r2SCAN+D3(BJ)-ATM predicts that trigonal CsLiZnF6 (space group P312, #149) has a density of states within about 0.2 eV of the Fermi level of 1.104 states/eV per atom.
r2SCAN+SOC predicts that cubic Ir2Si (space group Fm-3m, #225) has a density of states within about 0.2 eV of the Fermi level of 0.789 states/eV per atom.
HSE03 gives orthorhombic Zr3Mo (space group Immm, #71) a density of states within about 0.2 eV of the Fermi level of 0.777 states/eV per atom and a mean Fermi velocity of 4.146 10⁵ m/s.
HISS gives BaPtGa (space group P4/nmm) a density of states within about 0.2 eV of the Fermi level of 0.568 states/eV per atom.
DFT (PBEsol) predicts that tetragonal LaRuRh2B (space group P4/mmm, #123) has a density of states within about 0.2 eV of the Fermi level of 0.730 states/eV per atom, a shear modulus (Hill average) of 86.36 GPa, a Young's modulus (Hill average) of 224.9 GPa, an elastic constant C11 of 347.0 GPa, an elastic constant C12 of 106.7 GPa and an elastic constant C13 of 111.1 GPa.
r2SCAN+SOC predicts that MnOsSi4 (space group P4/mmm) has a density of states within about 0.2 eV of the Fermi level of 0.367 states/eV per atom.
SCAN gives tetragonal Co2NbSi2 (space group I4/mmm, #139) (biaxially strained by +0.8% in the (100) plane) a density of states within about 0.2 eV of the Fermi level of 0.438 states/eV per atom.
DFT-LDA gives tetragonal NiNbAl2 (space group P4/mmm, #123) a density of states within about 0.2 eV of the Fermi level of 0.545 states/eV per atom and a mean Fermi velocity of 4.135 10⁵ m/s.
DFT (PBEsol) predicts that cubic MnFePtAl (space group F-43m, #216) has a density of states within about 0.2 eV of the Fermi level of 0.618 states/eV per atom, a mean Fermi velocity of 1.492 10⁵ m/s, a spin polarisation near the Fermi level of 85.00 %, a shear modulus (Hill average) of 85.39 GPa, a Young's modulus (Hill average) of 225.9 GPa and an elastic constant C11 of 271.7 GPa.
r2SCAN meta-GGA gives cubic SnPd2Cu (space group Fm-3m, #225) a density of states within about 0.2 eV of the Fermi level of 0.362 states/eV per atom and a mean Fermi velocity of 9.759 10⁵ m/s.
AM05 predicts that tetragonal Co2HfSi2 (space group I4/mmm, #139) has a density of states within about 0.2 eV of the Fermi level of 0.511 states/eV per atom.
DFT-LDA predicts that tetragonal MgGa3 (space group I4/mmm, #139) has a density of states within about 0.2 eV of the Fermi level of 0.342 states/eV per atom and a mean Fermi velocity of 12.86 10⁵ m/s.
HSE06 hybrid DFT gives hexagonal SrPtGa (space group P-6m2, #187) a density of states within about 0.2 eV of the Fermi level of 0.443 states/eV per atom and a mean Fermi velocity of 6.639 10⁵ m/s.
DFT (PBEsol) gives tetragonal ZrNi2Si2 (space group I4/mmm, #139) a density of states within about 0.2 eV of the Fermi level of 0.583 states/eV per atom, a shear modulus (Hill average) of 88.16 GPa, a Young's modulus (Hill average) of 228.3 GPa, an elastic constant C11 of 278.0 GPa, an elastic constant C12 of 112.5 GPa and an elastic constant C13 of 150.2 GPa.
WC gives NbPt2 (space group Immm) (+1.6% biaxial strain in the (001) plane) a density of states within about 0.2 eV of the Fermi level of 0.597 states/eV per atom and a mean Fermi velocity of 5.781 10⁵ m/s.
HSE06 hybrid DFT gives tetragonal Ca2TaO4 (space group I4/mmm, #139) (external pressure of 2 GPa) a density of states within about 0.2 eV of the Fermi level of 0.252 states/eV per atom.
mBEEF predicts that orthorhombic RhPtAl2 (space group Pmmm, #47) has a density of states within about 0.2 eV of the Fermi level of 0.276 states/eV per atom, a mean Fermi velocity of 7.477 10⁵ m/s and an energy relative to the I4/mmm structure of 9.35 meV/atom.
r2SCAN meta-GGA gives tetragonal Ti2Rh (space group I4/mmm, #139) (remark: doubtful: the average over energy may be far from the value at the Fermi level itself, and can even change the other way) a density of states within about 0.2 eV of the Fermi level of 0.433 states/eV per atom.
HSE06 hybrid DFT gives tetragonal NaAuZn2Sn (space group I4mm, #107) a density of states within about 0.2 eV of the Fermi level of 0.386 states/eV per atom.
r2SCAN meta-GGA gives B2 AuMg (biaxially strained by +1.5% in the (001) plane) a density of states within about 0.2 eV of the Fermi level of 0.270 states/eV per atom, a mean Fermi velocity of 14.03 10⁵ m/s, an energy relative to the unstrained cell of 1.091 meV/atom and a mean in-plane stress, positive in tension of 0.876 GPa.
DFT (PBEsol) predicts that tetragonal HfMoNi2Ge4 (space group P4mm, #99) has a density of states within about 0.2 eV of the Fermi level of 0.677 states/eV per atom, a spin polarisation near the Fermi level of -7.72 % and a largest spin moment on one atom of 0.089 μB.
r2SCAN meta-GGA predicts that hexagonal Cu6InSn (space group P-6m2, #187) (at the lattice parameters of Ni6InSn) has a density of states within about 0.2 eV of the Fermi level of 0.271 states/eV per atom.
HSE06 hybrid DFT predicts that tetragonal HfTiPd (space group P4/nmm, #129) has a density of states within about 0.2 eV of the Fermi level of 0.510 states/eV per atom, a shear modulus (Hill average) of 62.35 GPa, a Young's modulus (Hill average) of 163.8 GPa, an elastic constant C11 of 248.1 GPa, an elastic constant C12 of 81.53 GPa and an elastic constant C13 of 122.7 GPa.
optPBE-vdW predicts that tetragonal Si3CGe2 (space group I-4m2, #119) (uniaxially strained by -2.4% along [110]) has a density of states within about 0.2 eV of the Fermi level of 0.060 states/eV per atom, an energy relative to the unstrained cell of 4.256 meV/atom and a uniaxial stress, positive in tension of -3.115 GPa.